pristine (0001) facet of α-Al$_2$O$_3$, etch step PF3(g) → F (on 1 Al) + PF2 (on 1 Al and 1 O), with the surface's Al-O parted (PF3 breaking its P-F bond), 1.37 nm² cell by HSE06-D3(BJ)//r²SCAN+rVV10 (remark: not checked against measurements) -> E(TS) − E(adsorbed reactants) 0.42 eV, E$_{TS}$ (relative to separated reactants) -0.36 eV, reverse activation energy 1.56 eV
Ge(100)-(2×1), with one H on each dimer atom, etch step (*Ge)2(*GeH)GeCl + HCl(g) → (*Ge)(*GeH)GeCl2 + *GeH (HCl breaking the Ge-Ge back bond), 1.28 nm² cell by r²SCAN+rVV10 (remark: this method missed its lab check on barriers) -> E(TS) − E(adsorbed reactants) 1.53 eV, E$_{TS}$ (relative to separated reactants) 1.22 eV, reverse activation energy 1.09 eV, overall reaction barrier, taken as the greatest climb from any state to one after it 1.53 eV
amorphous SiO$_2$ with a surface concentration of 1.4 free –OH sites/nm², etch step (*O)SiF3 + HF(g) + H2O(g) → *OH + H2O(g) + SiF4(g) (HF breaking the last Si-O back bond, with H2O as the proton's relay; once the site has reacted with 2 HF), at the Si that starts bonded to F at 1.56, F at 1.57, F at 1.58 and O at 1.59 Å, whose 1.59 Å bond breaks, 1.45 nm² cell by rev-vdW-DF2//r²SCAN+rVV10 (remark: r2SCAN+rVV10 missed its lab check on barriers; a higher saddle may lie on the way; one patch of a glass that a learned potential made; one site of one small amorphous model; the barrier may be largely the molecule's release from another site; the saddle covers only a later part of the step; the surface is metastable, as it has a lower form) -> E(TS) − E(adsorbed reactants) 1.27 eV, effective barrier (largest energy rise from an earlier to a later state along the pathway, including desorption) 1.82 eV
otherwise clean InAs(001)-β2(2×4), reaction C2H5* → H* + C2H4(g) (β-hydride elimination; the group's β H atom goes to a surface As atom that is bonded to its site) at a threefold atom at the trench's edge and the dimer atom that it bears (In-C2H5 and bare As), 2.96 nm² cell by RPBE//r²SCAN+rVV10 (remark: not checked against measurements) -> forward barrier, highest climb from a minimum to a saddle point 1.35 eV, reverse activation energy from the adsorbed products 0.47 eV
pristine tetragonal SrTiO$_3$(001) with SrO termination, etch step F2(g) → 2 F (each on 2 Sr) (F2 breaking its F-F bond), 1.21 nm² cell by r²SCAN+rVV10 (remark: not checked against measurements; a spin crossing wasn't calculated; no saddle was found) -> activation barrier from the start of the path 0.00 eV
non-crystalline TiSi$_2$O$_6$, reaction Ti-O + NH3 → Ti-NH2 + H-O of one molecule with one Ti-O bond, at one 1.79 Å bond picked as typical, with the attacked Ti bonded to 4 O, and the leaving O to 1 Si and 1 Ti at an angle of 129° to the bond by rev-vdW-DF2 on r²SCAN+rVV10 geometries (remark: barely checked against measurements; a learned potential made the glass; other bonds change too; probably about 0.2 eV too low, to judge by coupled cluster on molecules; the search is unsure in glasses with a metal; includes the molecule's move from another atom, where it may react more easily; the attacked bond doesn't fully break) -> activation energy E$_a$ from the lowest-energy pre-reaction state at the bond 2.15 eV
bare Pt(111) surface, reaction F* + SiMe3* → SiMe3F (ligand's removal by a reducing agent's fragment; following SiMe3F → SiMe3* + F*; the grafted Si is bonded to one Pt of the surface), 1.07 nm² cell by r²SCAN+rVV10 (remark: not checked against measurements; its electronic state is in doubt) -> reaction barrier 0.49 eV, reverse activation energy from the adsorbed products 1.33 eV, overall reaction barrier, maximum energy rise from any state to a subsequent state, including product desorption 0.60 eV
fluorine-covered rutile TiO$_2$(110) slab with 5.2 atop and 5.2 bridge-site F atoms per nm², etch step *TiF + HF(g) → *TiF-F + H (on 1 O) (HF splitting its H-F bond), 1.15 nm² cell by ωB97M-V//r²SCAN+rVV10 (remark: not checked against measurements; sensitive to the slab's thickness; the surface is metastable, as it has a lower form) -> forward activation barrier starting from the adsorbed reactant 1.34 eV, E$_{TS}$ relative to the separated reactants 1.08 eV, reverse activation energy 0.34 eV, overall activation barrier (maximum energy increase from any state to a subsequent one) 1.34 eV
a-Ta$_2$O$_5$ with 4.7 OH/nm², reaction O-H* + O-AlMe(OiPr)* → (O)2Al(OiPr)* + CH4 (later ligand exchange; following O-H* + AlMe2(OiPr) → O-AlMe(OiPr)* + CH4; the grafted Al is bonded to one O and one OH of the surface), 1.27 nm² cell by ωB97M-V//r²SCAN+rVV10 (remark: r2SCAN+rVV10 missed its lab check on barriers; may be largely strain; one patch of a glass that a learned potential made) -> reaction barrier 1.04 eV, reverse activation energy from the adsorbed products 1.56 eV
clean InSb(110) surface, reaction H2O(g) → OH* + H* (dissociative adsorption; OH goes to the In atom and H to the Sb atom) at two bonded surface atoms (bare In and bare Sb), 1.80 nm² cell by RPBE//r²SCAN+rVV10 (remark: r2SCAN+rVV10 missed its lab check on barriers) -> surface reaction barrier from the adsorbed reactant, E$_{act}$ 1.52 eV, TS energy vs. separated reactants 1.20 eV, reverse activation energy 0.46 eV
($\bar{1}$11) crystal plane of beta-phase ZrF$_4$, as a surface, ligand transfer F* + HCOOH → HCOO* + HF, which hands HCOO to a top Zr atom (originally bonded to 6 F), 1.80 nm² cell by ωB97M-V//r²SCAN+rVV10 (remark: r2SCAN+rVV10 missed its lab check on barriers; the barrier may be largely the molecule's release from another site; the saddle may be that of another motion) -> forward activation barrier starting from the adsorbed reactant 1.56 eV, E$_{TS}$ relative to the separated reactants 0.29 eV, reverse activation energy from the adsorbed products -0.01 eV
hydroxylated wurtzite ZnO(0001), with 5.6 bridging OH per nm², reaction O-ZnEt* + H2O2 → O-Zn(OEt)* + H2O (oxidant's insertion; following O-H* + ZnEt2 → O-ZnEt* + C2H6; the grafted Zn is bonded to one O and one OH of the surface), 1.08 nm² cell by rev-vdW-DF2//r²SCAN+rVV10 (remark: not checked against measurements; a higher saddle may lie on the way; other bonds change too; the polar slab has an unscreened field; the saddle covers only a later part of the step) -> E$_a$ (relative to the path's starting point) 3.15 eV, TS energy vs. separated reactants -1.86 eV
otherwise H-covered Si(110), reaction PH2* + H* → PH* + H2(g) (elimination from an adsorbed fragment; the group's H leaves with the other site's H) at two bonded surface atoms (Ge-PH2 and Ge-H), 1.25 nm² cell by RPBE//r²SCAN+rVV10 (remark: not checked against measurements) -> energy barrier 1.89 eV, effective barrier with desorption included (largest climb from any state to a later one along the reaction path) 1.89 eV
(0001) face of 4H-SiC with one hydrogen atom bonded to every surface silicon atom, etch step (*C)3Si• + C2F6(g) → (*C)3SiF + CF3(CF2)(g) (the dangling bond taking F from C2F6), 0.98 nm² cell by r²SCAN+rVV10 (remark: this method missed its lab check on barriers; on the hexagonally stacked one of this polytype's two terraces; semilocal DFT tends to lower or remove radicals' barriers) -> E(TS) − E(adsorbed reactants) 0.93 eV, E$_{TS}$ (relative to separated reactants) 0.71 eV, reverse activation energy relative to the adsorbed products 2.27 eV, effective barrier (largest energy rise from an earlier to a later state along the pathway, including desorption) 0.93 eV
bare TaN(0001) in the θ phase, ending in Ta, etch step CH3F(g) → CH3 (on 3 Ta) + F (on 3 Ta) (CH3F breaking its C-F bond), 0.89 nm² cell by RPBE//r²SCAN+rVV10 (remark: not checked against measurements; a structure isn't fully relaxed; its electronic state is in doubt; the surface is metastable, as it has a lower form) -> forward activation barrier starting from the adsorbed reactant 0.69 eV, E$_{TS}$ relative to the separated reactants 0.78 eV, reverse activation energy 4.05 eV, overall activation barrier (maximum energy increase from any state to a subsequent one) 0.78 eV
amorphous Si$_2$N$_2$O with NH$_2$, OH and NH surface densities of 1.7, 3.4 and 3.4 nm⁻², respectively, etch step (*N)(*O)2Si(OH) + H2O(g) → (*O)2Si(OH)2 + *NH (H2O breaking the Si-N back bond), at the Si that starts bonded to O at 1.62, O at 1.63, O at 1.63 and N at 1.71 Å, whose 1.71 Å bond breaks, 1.18 nm² cell by HSE06-D3(BJ)//r²SCAN+rVV10 (remark: r2SCAN+rVV10 missed its lab check on barriers; a higher saddle may lie on the way; its edge-sharing tetrahedra may be unusually reactive; one patch of a glass that a learned potential made; one site of one small amorphous model; the surface is metastable, as it has a lower form) -> E(TS) − E(adsorbed reactants) 1.85 eV, E$_{TS}$ (relative to separated reactants) 0.90 eV, reverse activation energy 1.12 eV
clean GaAs(110) surface, reaction AsH3(g) → AsH2* + H* (dissociative adsorption; AsH2 goes to the Ga atom and H to the As atom) at two top atoms that face each other across a trough (bare Ga and bare As), 1.35 nm² cell by RPBE//r²SCAN+rVV10 (remark: r2SCAN+rVV10 missed its lab check on barriers) -> surface reaction barrier from the adsorbed reactant, E$_{act}$ 0.47 eV, TS energy vs. separated reactants 0.44 eV, reverse activation energy 0.27 eV
clean GaN(10$\bar{1}$0) surface, reaction Mg(C5H5)2(g) → MgC5H5* + C5H5* (dissociative adsorption; MgC5H5 goes to the N atom and C5H5 to the Ga atom) at two top atoms that face each other across a trough (bare Ga and bare N), 1.32 nm² cell by ωB97M-V//r²SCAN+rVV10 (remark: r2SCAN+rVV10 missed its lab check on barriers; a higher saddle may lie on the way; a lower path may exist; crowded by its periodic images; the saddle covers only a later part of the step) -> E$_a$ (relative to the path's starting point) 0.36 eV, TS energy vs. separated reactants -2.40 eV
β-Si3N4(0001) with 6.0 NH2 and 6.0 NH per nm², reaction N-W(NtBu)2(NMe2)* + N2H4 → N-W(NtBu)2(NHNH2)* + HNMe2 (co-reactant's ligand exchange; following N-H* + W(NtBu)2(NMe2)2 → N-W(NtBu)2(NMe2)* + HNMe2; the grafted W is bonded to one NH of the surface), 1.50 nm² cell by r²SCAN+rVV10 (remark: this method missed its lab check on barriers) -> E(TS) − E(adsorbed reactants) 0.98 eV, energy of the transition state with respect to the infinitely separated reactants 0.47 eV, reverse activation energy relative to the adsorbed products 0.87 eV
bare Si(100), with buckled dimers (p(2×2)), etch step CF3I(g) → CF3 (on 1 Si) + I (on 1 Si) (CF3I breaking its C-I bond), 1.18 nm² cell by HSE06-D3(BJ)//r²SCAN+rVV10 (remark: not checked against measurements) -> E(TS) − E(adsorbed reactants) 0.37 eV, E$_{TS}$ (relative to separated reactants) -0.34 eV, reverse activation energy 3.09 eV
clean GaP(110) slab, etch step CF4(g) → CF3 (near the surface, with no covalent bond to it) + F (on 1 Ga) (CF4 breaking its C-F bond), 1.25 nm² cell by HSE06-D3(BJ)//r²SCAN+rVV10 (remark: not checked against measurements; a spin crossing wasn't calculated) -> forward activation barrier starting from the adsorbed reactant 2.45 eV, E$_{TS}$ relative to the separated reactants 2.27 eV, overall activation barrier (maximum energy increase from any state to a subsequent one) 2.45 eV
bare Ir(111) surface, reaction Et* → CH2=CH2* + H* (ligand's decomposition on a metal; following C2H6 → Et* + H), 1.02 nm² cell by rev-vdW-DF2//r²SCAN+rVV10 -> reaction barrier 0.50 eV, backward barrier from an intermediate 0.57 eV
hydroxylated monoclinic HfO$_2$($\bar{1}$11) surface bearing 2.3 terminal OH and 2.3 bridging OH per nm², reaction O-SiH3* + H2O → O-SiH2(OH)* + H2 (co-reactant's ligand exchange; following O-H* + SiH3(NiPr2) → O-SiH3* + HNiPr2; the grafted Si is bonded to two O of the surface), 1.31 nm² cell by HSE06-D3(BJ)//r²SCAN+rVV10 (remark: r2SCAN+rVV10 missed its lab check on barriers; a higher saddle may lie on the way; the barrier may be largely the molecule's release from another site) -> E(TS) − E(adsorbed reactants) 1.23 eV, energy of the transition state with respect to the infinitely separated reactants -0.09 eV
fluorinated In$_2$O$_3$(111) surface of the bixbyite phase at a F coverage of 3.4 nm⁻², ligand transfer F* + AlCl(CH3)2 → CH3* + AlFCl(CH3), which hands CH3 to a top In atom (originally bonded to 3 O and 3 F; already with 2 CH3 in place of as many F; already 2.7 Å from its original site), 1.78 nm² cell by rev-vdW-DF2//r²SCAN+rVV10 (remark: r2SCAN+rVV10 missed its lab check on barriers; the barrier may be largely the molecule's release from another site; the reagent may bind far more strongly at the surface's O) -> forward activation barrier starting from the adsorbed reactant 1.47 eV